DFT-r2SCAN gives the (001) surface of Cd2P3I (C2/c) (14.7 Å film) an average nearest-neighbor distance ⟨dNN⟩ of 2.475 Å, a z_max − z_min of the slab's atomic positions of 13.87 Å and a closest atom–atom distance of 2.164 Å.
PBE+D3 predicts that ordered Cd0.5Zn0.5O (R3m, no. 160) (remark: doubtful: so small a gap may close between the k-points) has a computed bandgap of 0.04 eV.
DFT (LDA) gives the (11-20) surface of Si2CGe (P3m1) (8.5 Å film) an E_vac − EF of 4.55 eV.
DFT-r2SCAN gives half-Heusler YAuPb (110) (film thickness 7.1 Å) (remark: doubtful: it includes the strain energy of another functional's geometry) an E_surf of 1.15 J/m^2.
DFT-PBE gives CdInAlO4 (R3m, no. 160) a cell volume per atom of 12.7 Å^3/atom.
B3LYP predicts that O-site N (N_O) (next to 1 Cd and 3 In) in CdZnIn4O8 (F-43m, no. 216) (12.5% N-doped) has a computed largest gap near EF of 1.149 eV, a computed energy separation between the highest filled and lowest empty states of 0.000 eV, a total spin magnetic moment of the cell of 1 μB and a largest on-site spin moment of 0.507 μB.
PBE0@PBE predicts that a sheet of InGaSSe (R3m, no. 160) (thickness of 3 layers) (remark: doubtful) has an E_vac − E_VBM of 6.43 eV.
DFT-PBE predicts that ordered Sc0.5Ga0.5N (11-20) (P3m1, no. 156) (film thickness 10.1 Å) (remark: doubtful: it includes the strain energy of another functional's geometry) has an E_surf of 1.38 J/m^2.
AM05 predicts that C-site B (B_C) in Hf2CSn MAX phase (substituted fraction x = 1/8) (remark: doubtful: it includes the strain energy of another functional's geometry) has a substitution energy E_sub of 0.66 eV.
DFT-PBEsol predicts that PtPdSi2 (P2_1/m, no. 11) has an enthalpy of formation of -0.70 eV per atom.
PBE+D3(BJ) gives a sheet of BiSbSTe2 (R3m, no. 160) (number of layers: 1) (remark: doubtful) an E_vac − E_VBM of 6.03 eV.
DFT-PBE predicts that ZnO (10-10) (film thickness 5.6 Å) has an E_surf of 1.01 J/m^2.